Simulation summary

1. Hf(NMe2)4 adsorbed on bare AlN(10-10), coverage 0.59 × 10¹⁴ cm⁻², molecular state: rev-vdW-DF2//r2SCAN+rVV10 (remark: not checked against measurements; partly dissociated, with a bond stretched by over 18%) adsorption energy (negative if bound) -5.17 eV
2. rutile SnO2 [P42/mnm], vacancy of O, in its lowest form at each charge: HSE06 (remark: the supercell may bias an open shell's anisotropy; not checked against measurements) slope of the formation energy with tensile biaxial strain in the (001) plane (charge +1, Fermi level at the valence band top) -15 meV/%, slope of the formation energy with tensile strain under uniaxial stress along [100] (charge +1, Fermi level at the valence band top) -3 meV/%
3. ligand-exchange equilibrium [VO(OH)3] + H4SiO4 ⇌ [VO(H3SiO4)(OH)2] + H2O in water, ligand, in any protonation state: silicate: ωB97M-V/SMD//B3LYP-D4 with 12 explicit outer waters plus a DLPNO-CCSD(T) correction found without them (remark: not checked against measurements, and ωB97M-V/SMD's mean absolute error on binding constants is 1.8 log units; a large T1 diagnostic) log10 of the equilibrium constant at 25 °C 3.7
4. β-Si3N4(0001) with 6.0 NH2 per nm² and 6.0 NH per nm², after exchanging 2.0 NH2 per nm² for Cl, lateral cell area of 1.50 nm²: HSE06//r2SCAN+rVV10 shift of the vacuum level from the unmodified surface (against the potential deep in the slab) 0.85 eV
5. gaseous ReO2Br, name: bromodioxorhenium: ωB97M-V//ωB97X-D3(BJ) Re 5d share of the extra electron's orbital in the relaxed anion 68 %, O 2p share of the extra electron's orbital in the relaxed anion 15 %, Br 4p share of the extra electron's orbital in the relaxed anion 9 %, root-mean-square radius of the extra electron's orbital in the relaxed anion 1.5 Å
6. interstitial Cl in amorphous In-Ga-Zn-O with an In:Ga:Zn atomic ratio of 4:1:1, electron chemical potential at the CBM, ½Cl2 as the reservoir: r2SCAN (remark: a learned potential made the glass; not checked against measurements) standard deviation over sites of the formation energy (charge -1) 0.36 eV
7. Mo3Al [Pm-3n, cubic], (111)-oriented surface, outer planes as cut: Al/Mo3/Al/Mo3 at depths of 0.0/0.7/1.4/2.1 Å: rev-vdW-DF2 (remark: not checked against measurements) work function 4.41 eV
8. isolated Mg⁰–Sr⁰ atom pair, lowest potential curve found, separated-atom asymptote set to zero: scalar-relativistic ωB97M-V (remark: not checked against measurements) interaction energy (1.8 Å apart) 8.853 eV, interaction energy (2 Å apart) 5.976 eV, interaction energy (2.2 Å apart) 4.187 eV, interaction energy (2.4 Å apart) 2.937 eV, interaction energy (2.6 Å apart) 1.879 eV, interaction energy (2.8 Å apart) 1.149 eV
9. formation of NH2NH* and HF* from N2H4* and F* on the (001) facet of β-Mo2N terminated by both molybdenum and nitrogen: harmonic transition-state theory on RPBE//rev-vdW-DF2 log10 of the backward rate constant in s⁻¹ (300 °C, per site at unit coverages) 9.9
10. the aqueous cleavage of the Hf-N bond of Hf(OH)3-NHHf(OH)3 (a cluster model of the oxidised surface of a nitride of Hf) by H2O2 (keeping its O-O bond), 3 further explicit waters, etchant at 1 mol/L, a path on which the metal first binds the new group: ωB97M-V/SMD//B3LYP-D4 (remark: this method missed its lab check; includes the metal's uptake of water; the metal may hold too few waters; forms with a further bridge, which can be much lower, were left out) electronic energy of the reactant complex relative to the separated reactants -238.0 kJ/mol, electronic energy of the first transition state relative to the separated reactants (Hf-O forms and H transfer) -177.8 kJ/mol, electronic energy of the first intermediate relative to the separated reactants (with the bond whole and a new group other than water on the metal) -253.0 kJ/mol, electronic energy of the second transition state relative to the separated reactants (Hf-O forms and H transfer) -247.4 kJ/mol, electronic energy of the second intermediate relative to the separated reactants (with the bond whole and a new group other than water on the metal) -249.6 kJ/mol, electronic energy of the product complex relative to the separated reactants -302.7 kJ/mol
11. OH-terminated α-cristobalite SiO2(101) bearing 4.9 single Si–OH groups per square nanometer, C atom (in C10H18HfNO; bonded to 3 H and C; one of 2 alike) of the adsorbed product of the step O-Hf(C5H5)(NMe2)2* + iPrOH → O-Hf(C5H5)(NMe2)(OiPr)* + HNMe2 (earlier: HfCp(NMe2)3 binds at O-H and loses NMe2 as HNMe2), adsorbate coverage of 0.61 per nm²: r2SCAN on r2SCAN+rVV10 geometries (remark: the product may have lower forms) Bader charge of C (ground state) 0.02 e, Bader charge of C (with the core hole, counting its charge) -1.12 e, adsorbate's gain of Bader electrons with the core hole (which overstates the charge transfer) 0.06, range of the initial-state C 1s shifts over the like atoms (highest less lowest) 0.25 eV
12. the first intermediate in the aqueous cleavage of the P-F bond of [PH(O)2-F]⁻ by acid hydrolysis with H3O⁺, 3 further explicit waters, etchant at 1 mol/L, associative path; at this point: adduct: B3LYP-D4/C-PCM P-F distance (bond to the leaving group) 1.807 Å
13. dissociative ionization of gas-phase GaCl(OH2) by electron impact to give Ga(OH2)⁺ + Cl + 2e⁻: CCSD(T)//ωB97X-D3(BJ) (remark: not checked against measurements) thermochemical threshold energy at 0 K 9.94 eV
14. amorphous In-Ga-Zn oxide (In:Ga:Zn = 1:3:6), H atom (neighbours Ga at 1.69 Å (which has 3 O), Zn at 1.73 Å (2 O); nearest O at 2.72 and 2.74 Å) at an O vacancy holding one H (charge 0; as H on metal; the missing O was bonded to 1 Ga and 3 Zn; nearest metals Zn at 1.8 Å, Ga at 1.9 Å, Zn at 2.2 Å, Zn at 2.7 Å and Zn at 3.5 Å): LAK on r2SCAN geometries (remark: not checked against measurements; a learned potential made the glass; it may ionize in a larger cell; this form is never the stable one in HSE06) isotropic ¹H hyperfine coupling 53.8 MHz, principal ¹H hyperfine value (smallest in size) 46.4 MHz, principal ¹H hyperfine value (middle in size) 47.1 MHz, principal ¹H hyperfine value (largest in size) 67.7 MHz
15. Al0.75Sc0.25N, layered hexagonal, buckling suppressed by constraint, B dopant on 8.33% of cation sites, in-plane lattice fixed to that of wurtzite (0001) at -3% biaxial strain, one Al32Sc12B4N48 special quasirandom structure: r2SCAN+rVV10 effective coordination number of N 2.8, mean bond length of N 1.759 Å
16. clean Co(0001), ordered monolayer of the carboxylic acid C12H24O2 (R-COOH → RCOO* + ½ H2, R = undecyl): optB88-vdW on rev-vdW-DF2 geometries (remark: this kind of calculation missed its lab check) packing density with the lowest energy per molecule (out of 3.81, 4.76 and 5.44) 4.76 molecules/nm²
17. *CHCHCHCCH → *CHCHCH + *CHC on the Si-terminated (10-12) facet of TaSi2: RPBE//rev-vdW-DF2 activation barrier from the adsorbed reactant 1.34 eV
18. the Σ59 (7-13)[11-2] symmetric tilt grain boundary in fluorite CoSi2: r2SCAN (remark: not checked against measurements; a lower structure may exist) grain boundary energy 1.243 J/m², excess volume per area 0.07 Å
19. Pd5B2 [C2/c, monoclinic], structure optimized with r2SCAN, axes chosen so that a > c > b: r2SCAN + spin-orbit coupling + Boltzmann transport with a constant mean free path (remark: the same calculation in r2SCAN missed its lab check; a component's sign depends on the scattering that is assumed) ordinary weak-field Hall coefficient at 295 K (negative if electron-like) (averaged over directions) 1.03 ×10⁻¹⁰ m³/C
20. the gas-phase dissociative ionization e⁻ + MoI3 → MoI2 + I⁺ + 2 e⁻: r2SCAN-D4//ωB97X-D3(BJ) (remark: not checked against measurements; includes a large, rough spin-orbit shift) thermochemical threshold energy at 0 K 13.05 eV
21. sinoite (Si2N2O), oxygen-on-nitrogen antisite defect neighboring a vacant silicon site (O(N)–Va(Si)), 0 charge state, S = 1/2, symmetry close to C1: HSE06 net spin on all the N atoms 0.90 electrons, net spin on all the O atoms 0.06 electrons, net spin on all the Si atoms 0.04 electrons
22. single Cu atom adsorbed on a suspended h-BN monolayer: dielectric-dependent range-separated hybrid r2SCAN (remark: such values missed their lab check) transition level above valence band (+1/0) 2.61 eV, transition level relative to the vacuum level (+1/0) -5.24 eV, transition level above valence band (0/-1) 6.05 eV, transition level relative to the vacuum level (0/-1) -1.79 eV
23. the reaction CHCHCHCC* → CHCHCH* + C2* on Ni-terminated δ-Ni2Si(100) (axes b < a < c): r2SCAN+rVV10//rev-vdW-DF2 (remark: not checked against measurements) reaction energy (each species adsorbed separately) 0.33 eV
24. SiCl2F on the Si-terminated C49-TiSi2(021) surface (a < c < b): optB88-vdW//rev-vdW-DF2 (remark: the same calculation in rev-vdW-DF2 missed its lab check) formation energy (against HF(g), SiH4(g), HCl(g) and H2(g)) -3.77 eV